First-principles data

Task: estimate the RPBE on r2SCAN+rVV10 geometries result for a short-circuited Mo(110)/HfO2(001)/Mo(110) capacitor with a polar Pca2_1 film (8 cation planes thick, bcc Mo strained to fit the film, abrupt single-domain model, polarization counted from cubic fluorite, with 1/2 O removed and 1/2 N added for each outermost cation at its top interface, at the top electrode) (remark: the same calculation in r2SCAN+rVV10 missed its lab check; includes any change in the interface's bonding).
Answer: change in electron barrier height on polarisation reversal (pointing away from the electrode minus towards it) 0.52 eV

Q: What does LDA on r2SCAN+rVV10 geometries give for a ferroelectric o-phase (Pca21) HfO2 (001) layer between two grounded Ti-terminated TiN (111) contacts (8 cation planes thick, rock-salt TiN strained to fit the film, abrupt single-domain model, polarization counted from cubic fluorite, with 1/2 F added for each outermost cation at its top interface, at the bottom electrode) (remark: the same calculation in r2SCAN+rVV10 missed its lab check; includes any change in the interface's bonding)?
A: The change in electron barrier height on polarisation reversal (pointing away from the electrode minus towards it) is -0.21 eV.

Q: What does LDA on r2SCAN+rVV10 geometries give for a shorted capacitor of polar (Pca21) Hf0.5Zr0.5O2 (001) between W(110) electrodes (8 cation planes thick, ordered alloy, bcc W strained to fit the film, abrupt single-domain model, polarization counted from cubic fluorite, with 1/2 F added for each outermost cation at its top interface, at the top electrode) (remark: the same calculation in r2SCAN+rVV10 missed its lab check; includes any change in the interface's bonding)?
A: The change in electron barrier height on polarisation reversal (pointing away from the electrode minus towards it) is -0.72 eV.

Task: estimate the RPBE on r2SCAN+rVV10 geometries result for a ferroelectric o-phase (Pca21) Hf0.5Zr0.5O2 (001) layer between two grounded Ti-terminated TiN (111) contacts (8 cation planes thick, ordered alloy, rock-salt TiN strained to fit the film, abrupt single-domain model, polarization counted from cubic fluorite, with 1/6 O removed for each outermost cation at its top interface, at the top electrode) (remark: the same calculation in r2SCAN+rVV10 missed its lab check; a band edge is near the Fermi level in r2SCAN+rVV10, so carriers may spill into the film; electrons in the film probably pin an interface's barrier; includes any change in the interface's bonding).
Answer: change in electron barrier height on polarisation reversal (pointing away from the electrode minus towards it) 0.52 eV

Task: estimate the RPBE on r2SCAN+rVV10 geometries result for a shorted capacitor of wurtzite Al0.67Sc0.33N (0001) between Ti-ended TiN(111) electrodes (8 cation planes thick, ordered alloy with zigzag chains of the rarer cation, rock-salt TiN strained to fit the film, abrupt single-domain model, with 1/3 H added for each outermost cation at its top interface, at the bottom electrode) (remark: the same calculation in r2SCAN+rVV10 missed its lab check; the electrode is strained by up to 5.6%; includes any change in the interface's bonding).
Answer: change in electron barrier height on polarisation reversal (pointing away from the electrode minus towards it) -1.01 eV

Task: estimate the RPBE on r2SCAN+rVV10 geometries result for a metal-ferroelectric-metal stack of (001)-oriented P4mm BaTiO3 and Pt(001) electrodes at zero bias (17 cation planes thick, ending in BaO, fcc Pt strained to fit the film, abrupt single-domain model, with Sr in place of all the outermost cations at its top interface, at the top electrode) (remark: the same calculation in r2SCAN+rVV10 missed its lab check; includes any change in the interface's bonding).
Answer: change in electron barrier height on polarisation reversal (pointing away from the electrode minus towards it) 0.32 eV

Q: What does spin-polarized r2SCAN+rVV10 on geometries relaxed without spin give for a short-circuited LaNiO3(001)/HfO2(001)/LaNiO3(001) capacitor with a polar Pca2_1 film and LaO-terminated electrodes (8 cation layers thick, cubic perovskite LaNiO3 electrodes strained to the film, abrupt single-domain model, P relative to cubic fluorite) (remark: the same calculation in r2SCAN+rVV10 missed its lab check; the electrode is strained by up to 6.6%; an electrode reconstructed; includes any change in the interface's bonding)?
A: The change in electron barrier height on polarisation reversal (pointing away from the electrode minus towards it) is 0.34 eV.

Q: What does LDA on r2SCAN+rVV10 geometries give for a wurtzite Al0.67Sc0.33N(0001) thin-film capacitor with its top and bottom Mo(110) electrodes shorted together (8 cation planes thick, ordered alloy with zigzag chains of the rarer cation, bcc Mo strained to fit the film, abrupt single-domain model, with 1 N removed and 1 O added for each outermost cation at its top interface, at the top electrode) (remark: the same calculation in r2SCAN+rVV10 missed its lab check; includes any change in the interface's bonding)?
A: The change in electron barrier height on polarisation reversal (pointing away from the electrode minus towards it) is 0.11 eV.

Q: What does PBEsol on r2SCAN+rVV10 geometries give for a shorted capacitor of polar (Pca21) Hf0.5Zr0.5O2 (001) between Mo(110) electrodes (8 cation planes thick, ordered alloy, bcc Mo strained to fit the film, abrupt single-domain model, polarization counted from cubic fluorite, with Ta in place of all the outermost cations and 1/2 O added for each outermost cation at its top interface, at the bottom electrode) (remark: the same calculation in r2SCAN+rVV10 missed its lab check; includes any change in the interface's bonding)?
A: The change in electron barrier height on polarisation reversal (pointing away from the electrode minus towards it) is 0.09 eV.

Task: estimate the LDA on r2SCAN+rVV10 geometries result for ferroelectric orthorhombic (Pca2_1) Hf0.5Zr0.5O2(111) sandwiched between short-circuited Ir(111) electrodes (6 cation planes thick, ordered alloy, fcc Ir strained to fit the film, abrupt single-domain model, polarization counted from cubic fluorite, with 1/2 O removed for each outermost cation at its top interface, at the bottom electrode) (remark: the same calculation in r2SCAN+rVV10 missed its lab check; includes any change in the interface's bonding).
Answer: change in electron barrier height on polarisation reversal (pointing away from the electrode minus towards it) -0.17 eV